1. β-Si3N4 [No. 176], substitutional C on the N site adjacent to substitutional C on the N site, charge -1, spin 1/2, on the N site with 3 Si at a mean 1.73 Å and the N site with 3 Si at a mean 1.73 Å, about C3h symmetry, nucleus: Si with 4 N at 1.70 to 1.74 Å, 4.3 Å from the atom with the most spin, mean of 3 alike: r²SCAN on HSE06 geometries (remark: this charge is never the stable one; the isotropic part lacks core polarization) isotropic ²⁹Si hyperfine coupling a 2.55 MHz, axial ²⁹Si hyperfine coupling b (A∥ = a + 2b) 0.17 MHz
2. interstitial H in amorphous In-Zn oxide (In:Zn = 2:1), 168-atom sample no. 2: DFT-r2SCAN (remark: a learned potential made the glass; not checked against measurements; the RPA puts such levels lower in energy) transition level below conduction band (+1/-1, between each charge's most stable site, counting only the hydride at -1) -1.41 eV
3. monoclinic ZrO2, substitutional Si on the Zr site adjacent to a F interstitial defect, defect charge of -1: DFT-r2SCAN (remark: such values missed their lab check) initial-state O 1s binding-energy shift from the perfect crystal (mean over 3 atoms 2.0 Å from the defect's centre) 0.64 eV, initial-state O 1s binding-energy shift from the perfect crystal (one atom 2.6 Å from the defect's centre) -0.86 eV, initial-state O 1s binding-energy shift from the perfect crystal (mean over 2 atoms 2.7 Å from the defect's centre, the lower in value of 2 sorts there) -0.85 eV, initial-state O 1s binding-energy shift from the perfect crystal (one atom 2.7 Å from the defect's centre, the higher in value of 2 sorts there) -0.75 eV, initial-state O 1s binding-energy shift from the perfect crystal (one atom 3.7 Å from the defect's centre) -0.02 eV, initial-state O 1s binding-energy shift from the perfect crystal (one atom 3.8 Å from the defect's centre) -0.32 eV
4. decomposition of surface-bound RuO(CH2CHCH2) to surface-bound Ru(CH2CHCH2) and oxygen adatom on Ru(0001): harmonic transition-state theory on optB88-vdW//rev-vdW-DF2 (remark: the same calculation in rev-vdW-DF2 missed its lab check on barriers) log10 of the forward rate constant in s⁻¹ (200 °C) 10.1, log10 of the forward rate constant in s⁻¹ (300 °C) 10.7, log10 of the forward rate constant in s⁻¹ (400 °C) 11.2, log10 of the backward rate constant in s⁻¹ (300 °C, per site at unit coverages) 7.0
5. clean Mo(110) surface, surface Mo atom (bonded to 10 Mo, and to N of the adsorbate; 0.1 Å above the adsorbate-free surface's top heavy atom; one of 2 alike) beside intact adsorbed N2, coverage 0.89 × 10¹⁴ cm⁻²: r²SCAN ΔSCF on r²SCAN+rVV10 geometries core-level Mo 3d5/2 binding energy (from the Fermi level, calibrated to one measured line) 227.95 eV, core-level Mo 3d5/2 binding-energy shift (relative to the substrate's own line) 0.05 eV, initial-state part of the Mo 3d5/2 shift (relative to the substrate's own line) 0.19 eV, final-state (screening) part of the Mo 3d5/2 shift (relative to the substrate's own line) -0.14 eV
6. Al [No. 225], isotropic in-plane tensile strain, (111) orientation, out-of-plane lattice spacing optimized: DFT-r2SCAN volume change (at 12% biaxial strain) 14.5 %, volume change (at 13% biaxial strain) 15.5 %, volume change (at 14% biaxial strain) 16.5 %
7. amorphous oxide with a metal composition of In:Ga:Zn = 2:1:3, O atom (bonded to 2 In, 1 Ga and 1 Zn; 3.10 Å from the defect) at an O vacancy holding one H (charge +1; as H on metal; the missing O was bonded to 2 In, 1 Ga and 1 Zn; nearest metals In at 2.1 Å, In at 2.3 Å, Ga at 2.3 Å, Zn at 3.0 Å and Zn at 3.4 Å): LAK on r²SCAN geometries (remark: such values missed their lab check; a learned potential made the glass) quadrupole coupling C_Q of ¹⁷O -1.50 MHz
8. gas-phase dissociation SiCl3(NEt2)⁺ → SiCl2(NEt2)⁺ + Cl: ωB97M-V//ωB97X-D3(BJ) (remark: not checked against measurements) dissociation energy at 0 K 2.88 eV
9. substitutional C on the O site in the Ti3AlC(001)/m-HfO2(001)/Ti3AlC(001) metal–insulator–metal stack, 1.5 angstrom from the electrode's outer atomic plane at interface no. 1, bonding partners 2 Hf and 1 Ti, 7.5×10¹³ per square centimetre: LAK (remark: one site in one model; the defect moves or rebonds away from this site; far spins add noise; not checked against measurements) formation energy at the electrode's Fermi level (against graphite and O2 molecules) 4.64 eV
10. hydroxylated (101) surface of α-cristobalite SiO2, 4.9 OH nm⁻², all single silanols, reaction O-H* + Hf(OEt)4 → O-Hf(OEt)3* + EtOH (first ligand exchange), 1.63 nm² supercell: ωB97M-V//r²SCAN+rVV10 (remark: not checked against measurements) adsorption energy before reaction (negative if bound) -1.67 eV, reaction energy (from the separated reactants to the separated products) -1.28 eV, reaction energy (from the separated reactants to the separated products, at the best site found) -1.36 eV, reaction energy (from the separated reactants to the adsorbed products, before desorption) -2.30 eV, desorption energy of the gaseous product 1.02 eV
11. gaseous FeF(CO)3, name: tricarbonylfluoroiron: ωB97M-V//ωB97X-D3(BJ) (remark: not checked against measurements; spin-contaminated) anion vertical detachment energy 2.76 eV
12. HCN on Al-terminated θ-CuAl2(001): rev-vdW-DF2 (remark: the surface itself rearranges) zero-point energy change on adsorption 0.05 eV, net Bader charge on the adsorbate -2.64 e, work function change on adsorption (one adsorbate per 1.46 nm²) 0.09 eV, highest harmonic wavenumber of the adsorbate 2906 cm-1
13. unsupported (001) nanosheet comprising 6 cationic layers of orthorhombic Pca21-HfO2, polar c axis, 1×2 supercell, 1 F⁻ adsorbed on the positive surface and as many O replaced by F on the negative surface per 52 Å² cell: r²SCAN on r²SCAN+rVV10 geometries (remark: not checked against measurements; includes the effect of the field from its faces' net charge; rough, as the bare film leaves this phase) energy change from the bare film (per pair of charges put on the faces, taking up HF and giving off H2O, negative if favorable) 0.041 eV
14. gas-phase reaction AlMe2(tBu) → AlMe2 + tBu: CCSD(T)//PBE0-D3(BJ) (remark: not checked against measurements) bond dissociation enthalpy at 298 K 293.0 kJ/mol
15. gaseous ZrMe, name: methylzirconium: ωB97M-V//ωB97X-D3(BJ) (remark: a ground state's spin is unsure) electronic energy of the quartet relative to the doublet 0.13 eV
16. a shorted capacitor of wurtzite Al0.67Sc0.33N (0001) between Rh-ended RhAl(001) electrodes, 8 cation planes thick, ordered alloy with zigzag chains of the rarer cation, CsCl-type RhAl strained to fit the film, abrupt single-domain model: PBEsol on r²SCAN+rVV10 geometries (remark: the same calculation in HSE06 missed its lab check; the electrode is strained by up to 5.3%) electron barrier (interface that the polarization points away from) 1.55 eV, electron barrier (interface that the polarization points toward) 0.70 eV, hole barrier (interface that the polarization points away from) 1.01 eV, hole barrier (interface that the polarization points toward) 1.86 eV